Simulation summary

Crystal  Case  Functional  Remark  Result
unsaturated bond on a Si atom bonded to three O atoms, close to the interface of SiO2 on Si(111)  4.8 Å into the amorphous SiO2 from interface 2, total charge 0, reaction: Si• + H2 → Si-H + H  r2SCAN+rVV10 + transition-state theory with a kT/h prefactor  one path at one site in one model; the same calculation in HSE06 missed its lab check  log10 kf (kf in s⁻¹, ZPE-corrected) at 125 °C 10.1; log10 kf (kf in s⁻¹, ZPE-corrected) at 400 °C 11.5
Si-centred dangling bond with C₃ back-bonds near the nitrogen-incorporated SiO2/4H-SiC polar-face interfaces  0.7 Å into the 4H-SiC from interface 1, the Si face, (0001), of 4H-SiC against nitrided SiO2, total charge +1, reaction: Si-H + H in a bond of the channel → bare Si + H2  r2SCAN + transition-state theory with a kT/h prefactor  one path at one site in one model; the bonds that change differ from those named; the same calculation in HSE06 missed its lab check  log10 kf (kf in s⁻¹, ZPE-corrected) at 125 °C 6.7; log10 kf (kf in s⁻¹, ZPE-corrected) at 400 °C 9.5; log10(k_rev/s⁻¹) with zero-point energy correction at 125 °C -0.9; log10(k_rev/s⁻¹) with zero-point energy correction at 400 °C 5.0
near-interface Si dangling bond with three O back-bonds at SiO2/Si-strained Si0.75Ge0.25(001)  3.6 Å into the amorphous SiO2 from interface 2, total charge 0, reaction: Si• + HF → Si-F + H  HISS + transition-state theory with a kT/h prefactor  one path at one site in one model; the released atom ends up bonded, not free; not checked against measurements  log10 kf (kf in s⁻¹, ZPE-corrected) at 125 °C -0.1; log10 kf (kf in s⁻¹, ZPE-corrected) at 400 °C 5.5
regular O atom near the interface of HfO2/SiO2 on Si(001)  1.3 Å into the amorphous SiO2 from interface 4, the lower (001) face of Si against SiO2, total charge +1, reaction: H in a bond of the channel → H on the interface's O  r2SCAN + transition-state theory with a kT/h prefactor  one path at one site in one model; not checked against measurements  log10 kf (kf in s⁻¹, ZPE-corrected) at 125 °C -10.9; log10 kf (kf in s⁻¹, ZPE-corrected) at 400 °C -1.0; log10(k_rev/s⁻¹) with zero-point energy correction at 125 °C -5.0; log10(k_rev/s⁻¹) with zero-point energy correction at 400 °C 2.5